First-principles data

Formula  Case  Method  Remark  Result
α-cristobalite SiO2(101) with 4.9 single Si-OH groups per nm²  reaction O-Zr(NMe2)3* + H2O → O-Zr(NMe2)2(OH)* + HNMe2 (co-reactant's ligand exchange; following O-H* + Zr(NMe2)4 → O-Zr(NMe2)3* + HNMe2; the grafted Zr is bonded to one O and one OH of the surface), surface supercell of 1.63 nm²  ωB97M-V//r²SCAN+rVV10  not checked against measurements; the starting surface has a lower form  adsorption energy before reaction (negative if bound) -0.75 eV; energy of the separated products relative to the separated reactants, at the best site found -0.68 eV
(111) surface of silicon with every outermost atom terminated by a single hydrogen atom  etch step (*Si)SiBr3 + H2O(g) → *SiH + SiBr3(OH)(g) (H2O breaking the last Si-Si back bond), in-plane cell area of 1.15 nm²  rev-vdW-DF2//r²SCAN+rVV10  not checked against measurements  reactant adsorption energy (negative if bound) -0.19 eV; overall reaction energy (isolated reactants to isolated products) -0.35 eV; relative energy of the adsorbed product state (separated reactants = 0) -0.71 eV; E_des of the gaseous product 0.35 eV
Si0.5Ge0.5(100)-(2×1), with one Cl on each dimer atom  etch step (*Ge)(*GeCl)(*Si)SiCl + Cl2(g) → (*Ge)(*GeCl)SiCl2 + *SiCl (Cl2 breaking the Si-Si back bond), 1.22 nm² cell  rev-vdW-DF2//r²SCAN+rVV10  not checked against measurements; one random arrangement of the alloy  adsorption energy before reaction (negative if bound) -0.19 eV; reaction energy relative to the separated reactants -1.70 eV